- CuCl(110), reaction Cu* + Cl* + HCOOH(g) → Cu vacancy + Cu(HCOO)(g) + HCl(g) at a top Cu atom (originally bonded to 3 Cl), 1.60 nm² cell: RPBE//r2SCAN+rVV10 (remark: r2SCAN+rVV10 missed its lab check on which materials etch; the whole slab distorted, so it may not be the real surface) overall reaction energy, normalized per atom removed 2.36 eV
- fluorinated α-Al$_2$O$_3$(0001) with 10.2 F/nm², reaction Al* + 3 F* + Hdmae(g) → Al vacancy + AlF2(dmae)(g) + HF(g) (dmae = 2-dimethylaminoethoxide) at a top Al atom (originally bonded to 3 F and 3 O), 1.37 nm² supercell with the surface rebuilt: r2SCAN+rVV10 (remark: this method missed its lab check on which materials etch; the surface has many rebuilt forms, and lower ones may exist) overall reaction energy, normalized per atom removed 3.89 eV
- α-AlF3(01-12) at its sixfold site, reaction Al* + 3 F* + CH3COOH(g) → Al vacancy + AlF2(CH3COO)(g) + HF(g) at a top Al atom (originally bonded to 6 F), 1.92 nm² cell: ωB97M-V//r2SCAN+rVV10 (remark: r2SCAN+rVV10 missed its lab check on which materials etch) overall reaction energy, normalized per atom removed 5.04 eV
- fluorinated bixbyite Y2O3(111), with 3.1 F per nm², reaction Y* + 3 F* + 2 HI(g) → Y vacancy + YFI2(g) + 2 HF(g) at a top Y atom (originally bonded to 3 O and 3 F), 1.94 nm² cell: r2SCAN+rVV10 (remark: this method missed its lab check on which materials etch) overall reaction energy, normalized per atom removed 8.84 eV
- ($\bar{1}$11) surface of HfF$_4$, reaction Hf* + 4 F* + 4 H2(g) → Hf vacancy + HfH4(g) + 4 HF(g) at a top Hf atom (originally bonded to 6 F), surface area of 1.78 nm² per cell: HSE06-D3(BJ)//r2SCAN+rVV10 (remark: r2SCAN+rVV10 missed its lab check on which materials etch) overall reaction energy, normalized per atom removed 11.60 eV
- β-ZrF$_4$(100) carrying one extra ZrF$_4$ formula unit, reaction Zr* + 4 F* + 2 CH3COOH(g) → ZrF2(CH3COO)2(g) + 2 HF(g) at the added Zr atom (originally bonded to 6 F), surface area of 1.54 nm² per cell: r2SCAN+rVV10 (remark: this method missed its lab check on which materials etch) overall reaction energy, normalized per atom removed 2.21 eV
- clean ($\bar{1}$11) facet of m-ZrO$_2$, reaction Zr* + 4 CH3SH(g) → Zr vacancy holding 4 H + Zr(SCH3)4(g) at a top Zr atom (originally bonded to 6 O), surface area of 1.33 nm² per cell: ωB97M-V//r2SCAN+rVV10 (remark: r2SCAN+rVV10 missed its lab check on which materials etch) overall reaction energy, normalized per atom removed 1.51 eV
- ZnF$_2$(110) surface with one added formula unit of ZnF$_2$, reaction Zn* + 2 F* + PMe3(g) → ZnF2(PMe3)(g) at the added Zn atom (originally bonded to 5 F), surface area of 1.65 nm² per cell: ωB97M-V//r2SCAN+rVV10 (remark: not checked against measurements) overall reaction energy, normalized per atom removed 1.41 eV
- bulk NiF2 in P42/mnm, etch reaction NiF2(s) + 2 NH3(g) → NiF2(NH3)2(g): RPBE//r2SCAN+rVV10 (remark: only r2SCAN+rVV10 has a lab check's verdict; a structure isn't fully relaxed; another spin state is close in energy) overall reaction energy, normalized per atom removed -0.31 eV
- bulk MnCl2 in R-3m, etch reaction MnCl2(s) + CF3COOH(g) → MnCl(CF3COO)(g) + HCl(g): ωB97M-V//r2SCAN+rVV10 (remark: only r2SCAN+rVV10 has a lab check's verdict) overall reaction energy, normalized per atom removed 2.63 eV
- β-phase PbF$_2$(111), reaction Pb* + 2 F* + 2 HBr(g) → Pb vacancy + PbBr2(g) + 2 HF(g) at a top Pb atom (originally bonded to 7 F), surface area of 1.35 nm² per cell: RPBE//r2SCAN+rVV10 (remark: r2SCAN+rVV10 missed its lab check on which materials etch; may include a rearrangement of the surface; the vacancy's form may be peculiar to r2SCAN+rVV10) overall reaction energy, normalized per atom removed 1.80 eV
- bulk Fe in Im-3m, etch reaction Fe(s) + 2 HCl(g) + pyridine(g) → FeCl2(py)(g) + H2(g) (py = pyridine): r2SCAN+rVV10 overall reaction energy, normalized per atom removed -0.90 eV
- bulk crystalline MgO in Fm-3m, etch reaction MgO(s) + 2 Hdmae(g) → Mg(dmae)2(g) + H2O(g) (dmae = 2-dimethylaminoethoxide): rev-vdW-DF2//r2SCAN+rVV10 (remark: only r2SCAN+rVV10 has a lab check's verdict) overall reaction energy, normalized per atom removed 1.55 eV
- GaF$_3$(01$\bar{1}$2) at its fivefold site, reaction Ga* + 3 F* + SiH4(g) → Ga vacancy + GaHF2(g) + SiH3F(g) at a top Ga atom (originally bonded to 5 F), surface area of 2.01 nm² per cell: HSE06-D3(BJ)//r2SCAN+rVV10 (remark: r2SCAN+rVV10 missed its lab check on which materials etch) overall reaction energy, normalized per atom removed 3.42 eV
- (111) surface of CdF$_2$, reaction Cd* + 2 F* + SiI4(g) → Cd vacancy + CdFI(g) + SiFI3(g) at a top Cd atom (originally bonded to 7 F), surface area of 1.50 nm² per cell: ωB97M-V//r2SCAN+rVV10 (remark: r2SCAN+rVV10 missed its lab check on which materials etch) overall reaction energy, normalized per atom removed 2.83 eV
- bulk crystalline FeCl$_2$ in C2/m, etch reaction FeCl2(s) + Hhfac(g) → FeCl(hfac)(g) + HCl(g): HSE06-D3(BJ)//r2SCAN+rVV10 (remark: only r2SCAN+rVV10 has a lab check's verdict) overall reaction energy, normalized per atom removed 1.99 eV